{"formula": "hydroxylated monoclinic HfO2(001), with 7.6 bridging OH per nm²", "case": "surface O atom (bonded to O and 3 Hf; 3.4 Å below the adsorbate-free surface's top heavy atom) beside reacted F2 (split into 2 × F (on Hf)), coverage 0.95 per nm²", "xc": "HSE06 ΔSCF on r2SCAN+rVV10 geometries", "remark": "its lab check passed, but had no case like this; other products may be lower; less sure, as electrons probably drifted into a level that the hole pulls down", "core-level O 1s binding energy (from the vacuum level of the adsorbate-free surface, calibrated to one measured line) [eV]": 538.08, "core-level O 1s binding-energy shift (relative to the substrate's own line) [eV]": 2.77}
{"formula": "amorphous Al3O3N with one added Ni atom", "case": "charge 0, mean over cells", "xc": "PBEsol on r2SCAN geometries", "remark": "not checked against measurements; a learned potential made the glass; a lower path may be missing", "barrier to migrate 10 Å from its lowest site [eV]": 2.15}
{"formula": "hydroxylated wz-ZnO(0001) (5.6 μ-OH nm⁻²)", "case": "surface Zn atom (bonded to 3 O, and to N of the adsorbate; 1.3 Å below the adsorbate-free surface's top heavy atom) beside intact adsorbed trisilylamine, coverage 0.92 per nm²", "xc": "r2SCAN on r2SCAN+rVV10 geometries", "remark": "the slab has an unscreened polarization field; at best metastable, as a reacted form is lower; a bond of the surface opens", "Bader charge of Zn (ground state) [e]": 1.25, "Bader charge of Zn (with the core hole, counting its charge) [e]": 1.83}
{"formula": "substitutional N on the O site near the interface of Al2O3 on Al0.25Ga0.75N(0001)", "case": "2.9 Å into the amorphous Al2O3 from interface 2, the N face, (000-1), of Al0.25Ga0.75N against Al2O3, at a site bonded to 3 Al", "xc": "DFT (r2SCAN)", "remark": "one site in one model; not converged with the cell's size; its depth differs with its charge; the same calculation in HSE06 missed its lab check", "effective correlation energy U (charge +1) [eV]": -1.49}
{"formula": "α-cristobalite SiO2(101) with 4.9 F per nm², then modified (O replaced by 2 F: 3.7 per nm²)", "case": "recoil ejection of OSiF3 from the surface, kick along the outward normal to the group OSiF3 as a whole, which has 1 O-Si bond to the surface and whose O lies 2.54 Å below the highest atom, 1.63 nm² cell at 0 K, one trajectory after a recoil of 13.1 eV", "xc": "r2SCAN molecular dynamics", "rise of the OSiF3 (at 134.38 fs) [Å]": 3.50}
{"formula": "the gas-phase abstraction TiCpCl3 + SiCl3 → TiCpCl2 + SiCl4", "xc": "ωB97M-V//ωB97X-D3(BJ)", "remark": "this method missed its lab check on transition metals' reaction enthalpies", "reaction enthalpy at 298 K [kJ/mol]": -138.7, "Gibbs energy of reaction at 100 °C and 1 bar [kJ/mol]": -131.9, "Gibbs energy of reaction at 200 °C and 1 bar [kJ/mol]": -129.8, "Gibbs energy of reaction at 300 °C and 1 bar [kJ/mol]": -127.7, "Gibbs energy of reaction at 400 °C and 1 bar [kJ/mol]": -125.6}
{"formula": "borophosphosilicate glass with three B and two P to 14 Si (modelled as Si28B6P4O75)", "case": "reaction Si-O + CH3OH → Si-OCH3 + H-O of one molecule with one Si-O bond, at one 1.6 Å bond picked as typical, with the attacked Si bonded to 4 O, and the leaving O to 2 Si at an angle of 138° to the bond", "xc": "r2SCAN+rVV10", "remark": "the glass is a bond-switching model", "zero-point correction to the energy of the molecule beside the bond before it reacts (relative to the free gas and the empty glass) [eV]": 0.12, "zero-point correction to the reaction energy (from the free gas and the empty glass) [eV]": 0.08}
{"formula": "amorphous multicomponent oxide with In, Ga and Zn cations in a mole ratio of 1:4:1", "case": "O atom (neighbours Ga at 1.82 Å (which has 5 O), Zn at 1.90 Å (4 O), In at 2.12 Å (6 O); 4.23 Å from the defect) at an O vacancy holding one H (charge 0; as H on metal; the missing O was bonded to 3 Ga and 1 Zn; nearest metals Ga at 1.7 Å, Ga at 1.9 Å, Ga at 2.5 Å, Zn at 2.7 Å and Ga at 3.6 Å)", "xc": "HSE06 on r2SCAN geometries", "remark": "a learned potential made the glass; it may ionize in a larger cell; this form is never the stable one in HSE06", "net s spin on the atom (in its PAW sphere) [electrons]": 0.009, "net p spin on the atom (in its PAW sphere) [electrons]": 0.046}
{"formula": "Ti2AlC", "sg": "No. 194", "case": "Na atom occupying a Ti lattice site (Na_Ti)", "xc": "DFT (r2SCAN)", "remark": "not checked against measurements; a structure wasn't relaxed in its final electronic state", "solution energy (against bulk Na and bulk Ti) [eV]": 4.48}
{"formula": "oxygen vacancy in amorphous indium–tantalum oxide (In:Ta atomic ratio 5:1)", "xc": "hybrid DFT (HSE06)", "remark": "a learned potential made the glass; not checked against measurements; the RPA puts such levels lower in energy; single trapped electrons weren't searched, and may be lower in hybrids; at some sites another trap is over 1 eV lower", "standard deviation over sites of the transition level (+2/0, with both charges kept at one site) [eV]": 0.36}
{"formula": "AlH2Cp adsorbed on Al/Cu-terminated η2-CuAl(001) (axes b < c < a)", "xc": "detailed balance with unit sticking on RPBE//rev-vdW-DF2", "remark": "the same calculation in rev-vdW-DF2 missed its lab check on binding energies", "log10 of the desorption rate constant in s⁻¹ (200 °C)": 4.5, "log10 of the desorption rate constant in s⁻¹ (300 °C)": 6.8, "log10 of the desorption rate constant in s⁻¹ (400 °C)": 8.3}
{"formula": "2-atom Au cluster on TiN(111) capped by 1 ML F occupying the N sites of the following layer", "case": "lowest form found, unreacted with the surface", "xc": "r2SCAN+rVV10", "remark": "this method missed its lab check; an idealized termination", "energy per atom relative to the bulk metal [eV]": 2.33, "binding energy per atom against free atoms (positive if bound) [eV]": 1.49}
{"formula": "zinc-blende InP", "sg": "F-43m", "case": "P on In's site next to S on P's site, charge +1, atom: S with 3 In at 2.52 Å and 1 P at 3.16 Å, part of the defect", "xc": "HSE06 ΔSCF on r2SCAN geometries", "remark": "such values missed their lab check, which had only other elements; one k-point can split like atoms by about 0.3 eV", "core-level S 2p binding-energy shift (relative to S on P's site at charge +1) [eV]": -0.89}
{"formula": "chlorinated (0001) face of α-phase Al2O3 with surface densities of 5.1 nm⁻² for terminal Cl and 5.1 nm⁻² for μ-OH", "case": "etch step *AlCl + *OH + HF(g) → *AlCl-F + H2O(g) (HF turning OH into H2O), 1.37 nm² cell", "xc": "HSE06-D3(BJ)//r2SCAN+rVV10", "theoretical gap of the thin slab with its surface states (before the step) [eV]": 6.88, "highest occupied level of the slab (before the step, relative to vacuum) [eV]": -9.46, "lowest unoccupied level of the slab (before the step, relative to vacuum) [eV]": -2.58, "theoretical gap of the thin slab with its surface states (after the step, with any gaseous product gone) [eV]": 6.84, "highest occupied level of the slab (after the step, with any gaseous product gone, relative to vacuum) [eV]": -9.47, "lowest unoccupied level of the slab (after the step, with any gaseous product gone, relative to vacuum) [eV]": -2.64}
{"formula": "TiSi2", "sg": "No. 70", "case": "free-standing (001) nanofilm (thickness 2.98 nm), with a the shortest axis and c the longest, 14 atomic layers, with 5.1 F atoms/nm² adsorbed in an ordered layer on the top face, 300 K, current along [1-10]", "xc": "DFT (r2SCAN)", "remark": "not checked against measurements", "ballistic conductance per width [G₀/nm]": 17.6, "ballistic conductance per cross-sectional area [×10¹⁵ S/m²]": 0.458, "ratio to the bulk's ballistic conductance per area": 0.737, "ratio to the bulk's conductivity (at the same constant relaxation time)": 0.561, "ratio to the clean film's ballistic conductance (along the same crystal direction)": 0.977}
{"formula": "HfZrO4", "sg": "No. 65", "case": "Ag atom occupying a Zr lattice site (Ag_Zr)", "xc": "DFT (r2SCAN)", "remark": "the spin is unsure", "local moment on the Ag atom (charge -1, in its PAW sphere) [μB]": 0.78, "local moment on the Ag atom (charge -2, in its PAW sphere) [μB]": 0.52}
{"formula": "bixbyite In2O3", "sg": "No. 206", "case": "pair made of a Mg atom occupying an In lattice site and a Ge atom occupying an In lattice site (Mg_In–Ge_In), charge +1, spin 1/2, on the In site with 6 O at a mean 2.18 Å and the In site with 6 O at a mean 2.19 Å, about C1 symmetry, nucleus: In with 6 O at 2.14 to 2.27 Å, 4.59 Å from the atom with the most spin", "xc": "hybrid DFT (HSE06)", "remark": "a lower, rearranged state exists", "quadrupole coupling eQVzz/h of ¹¹⁵In [MHz]": 109, "field-gradient asymmetry η": 0.68, "net spin on the atom (in its Voronoi cell) [electrons]": 0.001, "net s spin on the atom (in its PAW sphere) [electrons]": -0.002, "net p spin on the atom (in its PAW sphere) [electrons]": 0.001, "net d spin on the atom (in its PAW sphere) [electrons]": 0.003}
{"formula": "Hf at the Rh Σ3 (112)[1-10] symmetric tilt GB (fcc)", "case": "substituting for Rh 1.4 Å from the boundary plane, one solute atom per 0.71 nm²", "xc": "DFT (r2SCAN)", "remark": "this method missed its lab check", "segregation energy from a substitutional site in bulk Rh (negative if bound) [eV]": 0.11}
{"formula": "initially unpassivated In0.5Ga0.5As(110) with chlorine adsorbed to an areal density of 1.4 atoms/nm²", "case": "1.46 nm² cell", "xc": "rev-vdW-DF2//r2SCAN+rVV10", "remark": "a rebuilt layer, which a real surface needn't reach; r2SCAN+rVV10 missed its lab check on level shifts; the alloy is an ordered stand-in", "shift of the vacuum level from the unmodified surface (against the potential deep in the slab) [eV]": 0.28}
{"formula": "fluorinated MgO(111) holding 13.1 bridging F and 6.6 adsorbed HF, both per nm²", "case": "removal of one surface atom as H2O(g), 0.92 nm² cell", "xc": "r2SCAN+rVV10", "remark": "not checked against measurements; a rebuilt layer, which a real surface needn't reach; an upper bound", "removal energy (at the easiest site found, with any ligands taken from the surface) [eV]": 1.27}
{"formula": "AlN (P63mc) with Ga on 2.78% of the Al sites (1.3×10²¹ cm⁻³)", "case": "periodic array of neutral dopants, at the undoped r2SCAN lattice, no spin-orbit coupling", "xc": "HSE06 on r2SCAN geometries", "remark": "this method missed its lab check", "theoretical change in the band gap on doping (between the host-like band edges) [eV]": -0.064}
{"formula": "antiparallel bilayer of GaSe-type AlSe on HfSe2 in AbC BaaB stacking", "case": "sites lettered from the bottom, anions in capitals, strained to a common lattice", "xc": "optB86b-vdW", "remark": "not checked against measurements", "valence band maximum relative to the vacuum above [eV]": -5.648, "conduction band minimum relative to the vacuum above [eV]": -5.133}
{"formula": "pristine Pt(111)", "case": "ordered monolayer of the carboxylic acid C12H25NO2 (R-COOH → RCOO* + ½ H2, R = 11-aminoundecyl), 3.75 molecules per nm², 1 per cell", "xc": "optB88-vdW on rev-vdW-DF2 geometries", "remark": "not checked against measurements; noisy by about 0.05 eV", "work function of the uncoated surface [eV]": 6.00}
{"formula": "amorphous InGaZnO4", "case": "O atom (bonded to 2 In, 1 Ga and 1 Zn; to 3 In and 1 Zn without the defect; 3.80 Å from the defect) at an O vacancy with one H 3.5 Å away (charge -1; as H on metal; the missing O was bonded to 3 In and 1 Zn; the metals nearest to the vacant site are Zn at 1.5 Å, Zn at 1.7 Å, Zn at 1.8 Å, Zn at 2.4 Å and Zn at 3.2 Å)", "xc": "DFT (r2SCAN)", "remark": "such values missed their lab check; a learned potential made the glass; metals trap two of the electrons, and in HSE06 such forms are almost never as stable as charge +1; includes a lasting rearrangement of the glass", "quadrupole coupling C_Q of ¹⁷O [MHz]": 2.40, "field-gradient asymmetry η": 0.30}
{"formula": "AuAl2", "sg": "No. 225", "case": "La diffusion by exchange with a vacancy, on Al's site, paired with a vacancy of Al", "xc": "DFT (r2SCAN)", "remark": "not checked against measurements; an upper bound; activation energies built on it missed their lab check", "migration barrier (in all three dimensions) [eV]": 1.45}
{"formula": "TiSi2O6 with an amorphous structure", "case": "reaction Si-O + NH3 → Si-NH2 + H-O of one molecule with one Si-O bond, lowest found in a search over such bonds", "xc": "r2SCAN on r2SCAN+rVV10 geometries", "remark": "barely checked against measurements; a learned potential made the glass; probably about 0.2 eV too low, to judge by coupled cluster on molecules; the search is unsure in glasses with a metal", "transition-state energy (relative to the free gas and the empty glass) [eV]": 0.06}
{"formula": "diffusion of the pair of substitutional P and a vacancy on Cu sites along the (112)[1-10] symmetric tilt grain boundary in θ-CuAl2", "xc": "RPBE", "remark": "not checked against measurements; the defect's lowest form includes an antisite, and might come apart; a path might leave an antisite behind; a lower path may exist", "migration barrier (along [1-10]) [eV]": 1.46, "migration barrier (along [11-1]) [eV]": 1.46, "migration barrier in the easiest direction minus the bulk's [eV]": 0.52, "migration barrier in the easiest direction minus the bulk's, plus the segregation energy [eV]": 0.03}
{"formula": "2H-WSe2 (P63/mmc) with V on 4.17% of the W sites (6.7×10²⁰ cm⁻³)", "case": "bulk layered crystal, periodic array of neutral dopants, at the undoped r2SCAN+rVV10 lattice, no spin-orbit coupling", "xc": "LAK on r2SCAN+rVV10 geometries", "remark": "not checked against measurements", "shift of the valence band edge on doping (aligned at the host's cores) [eV]": 0.091, "spectral weight kept by the valence band edge [%]": 96, "share of the valence band edge on V [%]": 8.4, "shift of the conduction band edge on doping (aligned at the host's cores) [eV]": 0.033, "spectral weight kept by the conduction band edge [%]": 99, "share of the conduction band edge on V [%]": 3.1}
{"formula": "reaction Ni(EtCp)2(g) + 7/4 HCHO(g) → Ni(s) + 9/4 cyclo[C(CHCH3)CHCHCHCH](g) + 7/4 H2O(g)", "xc": "ωB97M-V with measured sublimation enthalpies", "remark": "this method missed its lab check", "reaction enthalpy at 298 K [eV]": -0.37}
{"formula": "GaN", "sg": "P63mc", "case": "cleavage through a sheet of B on Ga sites in the (10-10) plane, wurtzite structure, 1.51 B per nm² or 1 per 4 primitive cells of the plane, neutral cell, cut between atomic planes 1.84 Å apart, with Ga and N outermost on both sides", "xc": "DFT (r2SCAN)", "rigid separation energy (at a rigid opening of 0.25 Å) [J/m²]": 0.501, "rigid separation energy (at a rigid opening of 0.45 Å) [J/m²]": 1.229, "rigid separation energy (at a rigid opening of 0.65 Å) [J/m²]": 1.971, "rigid separation energy (at a rigid opening of 0.9 Å) [J/m²]": 2.783, "rigid separation energy (at a rigid opening of 1.4 Å) [J/m²]": 3.855, "rigid separation energy (at a rigid opening of 2.2 Å) [J/m²]": 4.536}
{"formula": "glassy Ga2O3", "case": "Ga atom (bonded to 4 O at 1.81 to 1.92 Å) (the higher in coupling of 2 such), defect-free, quenched sample 8", "xc": "DFT (r2SCAN)", "remark": "such values missed their lab check; a learned potential made the glass", "quadrupole coupling C_Q of ⁷¹Ga [MHz]": 31.2, "field-gradient asymmetry η": 0.11}
{"formula": "substrate-free Hf0.5Zr0.5O2 film 6 cation layers thick, cut parallel to the (111) plane of the monoclinic P21/c crystal", "case": "Hf and Zr in alternate planes, bare, doped with 2 La for Hf and 1 O vacancy per 49 Å² cell, dopants in the second cation layer", "xc": "r2SCAN+rVV10", "remark": "this method missed its lab check", "segregation energy from the film's middle (negative if favorable) [eV per La]": -0.733}